Simulation summary

Compound & Case & Method & Remark & Result \\
\hline
Cl at the Σ3 (111)[1-10] symmetric tilt grain boundary in fcc Ir & one solute atom per 0.77 nm² & GGA-PBEsol & only its sign in r2SCAN was checked against measurements & Rice-Wang change in the work of separation per solute atom (negative if embrittling) (solute at its most stable site on either fracture surface) -5.83 eV \\
substitution of Si by Cl at the coherent interface formed by C54 TiSi$_2$(001) and the O-terminated (0001) surface of α-quartz SiO$_2$ & solute coverage of one atom per 0.59 nm², surface unit cells matched 1:1, relative rotation 0.1°, -2.9% and -3.4% strain on SiO$_2$, a < b < c setting & GGA-PBEsol & the same calculation in r2SCAN missed its lab check; an idealized interface, with no sites tried inside the SiO2; the fracture surfaces are metastable; the conductor would break within itself first; the bare oxygen-rich face may have a lower form & Rice-Wang change in the work of separation per solute atom (negative if embrittling) (solute on the TiSi2 fracture surface) -1.91 eV \\
Bi-doped Cu Σ5 (210)[001] symmetric tilt grain boundary (fcc) & one segregated atom for every 0.86 nm² of boundary & r²SCAN & only its sign was checked against measurements & Rice-Wang change in the work of separation per solute atom (negative if embrittling) (solute at its most stable site on either fracture surface) -1.96 eV; change in the work of separation per area (solute at its most stable site on either fracture surface) -0.37 J/m² \\
interstitial F segregated to the (114)[1$\bar{1}$0] STGB of C11b-structured MoSi$_2$ & one segregated atom for every 0.81 nm² of boundary & GGA-PBEsol & not checked against measurements; the fracture surfaces are metastable & Rice-Wang change in the work of separation per solute atom (negative if embrittling) (solute at its most stable site on either fracture surface) -3.60 eV \\